Simulation summary

compound; symmetry; case; functional; remark; result
LiAg2Cd; P4/mmm; (110) surface, 6.8 Å film; DFT-PBEsol; -; mean density of states in a window of roughly ±0.2 eV centred on E_F 0.380 states/eV per atom
monoclinic Se6Sn2Ti; C2/m, no. 12; nanosheet, number of layers: 2; DFT (LDA); -; mean density of states in a window of roughly ±0.2 eV centred on E_F 0.283 states/eV per atom
PtNiCu2; Pmm2; (110) surface, 6.3 Å film; DFT-PBE; -; mean density of states in a window of roughly ±0.2 eV centred on E_F 1.292 states/eV per atom
cubic HgSr (1 1 0) surface; Pm-3m, no. 221; thickness t = 8.5 Å; RPBE; -; mean density of states in a window of roughly ±0.2 eV centred on E_F 0.620 states/eV per atom
3R-CNb2S2; -; nanosheet, number of layers: 2; PBE+D3(BJ); -; mean density of states in a window of roughly ±0.2 eV centred on E_F 0.304 states/eV per atom
L12 TiPt3; Pm-3m; (111) surface, 13.5 Å film; r²SCAN+SOC; -; mean density of states in a window of roughly ±0.2 eV centred on E_F 0.402 states/eV per atom
WC-type niobium(III) nitride (11-20) surface; -; thickness t = 7.3 Å; DFT-PBEsol; -; mean density of states in a window of roughly ±0.2 eV centred on E_F 0.566 states/eV per atom
L10 AgAu; P4/mmm, no. 123; -; AM05+SOC; -; "mean density of states in a window of roughly ±0.2 eV centred on E_F 0.252 states/eV per atom; ⟨v_F⟩ 11.13 10⁵ m/s"
C40 niobium disilicide (0001) surface; -; thickness t = 11.0 Å; DFT (r2SCAN); -; mean density of states in a window of roughly ±0.2 eV centred on E_F 0.722 states/eV per atom
vanadium(IV) carbide; -; thin film exposing the (001) face, about 8 Å thick, with tungsten in place of the outermost vanadium; DFT (r2SCAN); -; mean density of states in a window of roughly ±0.2 eV centred on E_F 0.532 states/eV per atom
TiMoN2; P-3m1; (10-10) surface, 9.8 Å film; DFT-PBEsol; -; mean density of states in a window of roughly ±0.2 eV centred on E_F 0.447 states/eV per atom
TaTiRu2; P4/mmm; (110) surface, 6.5 Å film; DFT-PBEsol; doubtful; mean density of states in a window of roughly ±0.2 eV centred on E_F 0.764 states/eV per atom
tetragonal EuPd2Si2 (1 0 0) surface; I4/mmm, no. 139; thickness t = 4.2 Å; DFT-PBEsol; doubtful; "mean density of states in a window of roughly ±0.2 eV centred on E_F 1.083 states/eV per atom; spin polarisation near the Fermi level 30.48 %"
orthorhombic CoCuFe2 (1 1 0) surface; Pmmm, no. 47; thickness t = 6.2 Å; DFT-PBE; -; "mean density of states in a window of roughly ±0.2 eV centred on E_F 1.189 states/eV per atom; spin polarisation near the Fermi level -72.68 %; maximum atom-resolved spin moment 2.721 μB"
trigonal AuGaTe2; P3m1, no. 156; -; DFT-PBEsol; -; mean density of states in a window of roughly ±0.2 eV centred on E_F 0.334 states/eV per atom
MnAlGe; -; (100) film, about 10 Å thick, with Cr for the outermost Mn; PBE+rVV10L; -; "mean density of states in a window of roughly ±0.2 eV centred on E_F 0.539 states/eV per atom; spin polarisation near the Fermi level -10.90 %; maximum atom-resolved spin moment 2.511 μB"